DFT results

H2O adsorbed on Rh(211) precovered with 7.5 O per nm² (1.07 nm² cell) was studied in rev-vdW-DF2, where its net Bader charge on the adsorbate equals 0.08 e, its work function change on adsorption equals -0.24 eV and its highest harmonic wavenumber of the adsorbate equals 3599 cm-1. Within r2SCAN+rVV10, MeOH adsorbed on AlN(10-10), with one F on each top Al and one H on each top N (molecularly adsorbed at 1.08 per nm²) is found to have a net Bader charge on the adsorbate of 0.03 e and a vacuum level shift on adsorption of -0.71 eV.